Simulation summary

HfTa2B2C2 (P-6m2); DFT (r2SCAN); V/N: 11 Å3/atom
HfPtGe (P63mc); hybrid DFT (HSE06); calculated band-gap energy: 0.7 eV